[r2SCAN] ZnCdEu₂ (P4/mmm, no. 123): mean Bader effective charge QB of Eu = 1.10 e, mean Bader effective charge QB of Cd = -1.05 e, mean Bader effective charge QB of Zn = -1.15 e
[r2SCAN] ZnAg₃Pd₄ (I4/mmm, no. 139): mean Bader effective charge QB of Pd = -0.20 e, mean Bader effective charge QB of Ag = 0.09 e, mean Bader effective charge QB of Zn = 0.52 e
[r2SCAN] PbSi₇P₁₀ (P1, no. 1): mean Bader effective charge QB of Pb = 0.81 e, mean Bader effective charge QB of Si = 2.04 e, mean Bader effective charge QB of P = -1.51 e
[r²SCAN+rVV10] Eu3CdO (Pm-3m): mean Bader effective charge QB of Eu = 1.08 e, mean Bader effective charge QB of Cd = -1.75 e, mean Bader effective charge QB of O = -1.48 e
[r2SCAN] Pd₅CrSb (P4/mmm, no. 123): mean Bader effective charge QB of Cr = 0.99 e, mean Bader effective charge QB of Pd = -0.33 e, mean Bader effective charge QB of Sb = 0.66 e
[r2SCAN] In₄NbMg₂ (I4/mmm, no. 139): mean Bader effective charge QB of Mg = 1.50 e, mean Bader effective charge QB of Nb = 0.08 e, mean Bader effective charge QB of In = -0.77 e
[r²SCAN+rVV10] CsAgAcBr5 (C2/c): mean Bader effective charge QB of Cs = 0.86 e, mean Bader effective charge QB of Ag = 0.50 e, mean Bader effective charge QB of Ac = 2.17 e, mean Bader effective charge QB of Br = -0.71 e
[r²SCAN+U] MoCrF₅ (P2₁/c, no. 14): mean Bader effective charge QB of Cr = 1.63 e, mean Bader effective charge QB of Mo = 2.19 e, mean Bader effective charge QB of F = -0.76 e
[r²SCAN+rVV10] Hg₃K₂Ge₂Te₈ (C2, no. 5): mean Bader effective charge QB of K = 0.81 e, mean Bader effective charge QB of Hg = 0.16 e, mean Bader effective charge QB of Ge = 0.46 e, mean Bader effective charge QB of Te = -0.38 e
[r²SCAN+rVV10] Bi₂PdLa₅ (Pnma, no. 62): mean Bader effective charge QB of La = 1.08 e, mean Bader effective charge QB of Pd = -1.97 e, mean Bader effective charge QB of Bi = -1.72 e
[r2SCAN] Ag₂LiAsO₄ (I4̄, no. 82): mean Bader effective charge QB of Li = 0.90 e, mean Bader effective charge QB of Ag = 0.64 e, mean Bader effective charge QB of As = 2.79 e, mean Bader effective charge QB of O = -1.24 e
[r2SCAN] Zn₂MgLa₃ (P4/mmm, no. 123): mean Bader effective charge QB of La = 0.96 e, mean Bader effective charge QB of Mg = -0.46 e, mean Bader effective charge QB of Zn = -1.21 e
[r2SCAN] OsZnCa₂O₆ (P2₁/c, no. 14): mean Bader effective charge QB of Ca = 1.61 e, mean Bader effective charge QB of Zn = 1.41 e, mean Bader effective charge QB of Os = 2.51 e, mean Bader effective charge QB of O = -1.19 e
[r2SCAN] PdSr₂TeO₆ (C2/m, no. 12): mean Bader effective charge QB of Sr = 1.63 e, mean Bader effective charge QB of Pd = 0.88 e, mean Bader effective charge QB of Te = 3.37 e, mean Bader effective charge QB of O = -1.25 e
[r2SCAN] AuIrTa₂ (P4/mmm, no. 123): mean Bader effective charge QB of Ta = 1.15 e, mean Bader effective charge QB of Ir = -1.29 e, mean Bader effective charge QB of Au = -1.00 e
[r2SCAN] Ca2IrGa2 (C2/c): mean Bader effective charge QB of Ca = 1.35 e, mean Bader effective charge QB of Ir = -1.90 e, mean Bader effective charge QB of Ga = -0.40 e
[r²SCAN+rVV10] VLi₂Cs₂Te₄ (C222, no. 21): mean Bader effective charge QB of Cs = 0.78 e, mean Bader effective charge QB of Li = 0.87 e, mean Bader effective charge QB of V = 1.18 e, mean Bader effective charge QB of Te = -1.12 e
[r²SCAN+U] CrCaF₅ (C2/c, no. 15): mean Bader effective charge QB of Ca = 1.71 e, mean Bader effective charge QB of Cr = 2.09 e, mean Bader effective charge QB of F = -0.76 e
[r2SCAN] HfTiB3 (Cmcm): mean Bader effective charge QB of Hf = 1.19 e, mean Bader effective charge QB of Ti = 1.54 e, mean Bader effective charge QB of B = -0.91 e
[r2SCAN] In₅Co₂Zr₂Sc₂ (P2/m, no. 10): mean Bader effective charge QB of Sc = 1.43 e, mean Bader effective charge QB of Zr = 1.35 e, mean Bader effective charge QB of Co = -1.31 e, mean Bader effective charge QB of In = -0.59 e
[r2SCAN] HfTiMoZn (P4mm): mean Bader effective charge QB of Hf = 1.09 e, mean Bader effective charge QB of Ti = 1.13 e, mean Bader effective charge QB of Mo = -1.24 e, mean Bader effective charge QB of Zn = -0.98 e
[r²SCAN+rVV10] Sn₂Te₅ (C2/m, no. 12): mean Bader effective charge QB of Sn = 0.60 e, mean Bader effective charge QB of Te = -0.24 e
[r2SCAN] BiGaIr₂Nb₂ (I4̄2d, no. 122): mean Bader effective charge QB of Nb = 1.40 e, mean Bader effective charge QB of Ir = -1.62 e, mean Bader effective charge QB of Ga = 0.37 e, mean Bader effective charge QB of Bi = 0.07 e
[r²SCAN+U] Nb₂MnCa₂O₈ (C2/c, no. 15): mean Bader effective charge QB of Ca = 1.58 e, mean Bader effective charge QB of Mn = 1.60 e, mean Bader effective charge QB of Nb = 2.80 e, mean Bader effective charge QB of O = -1.30 e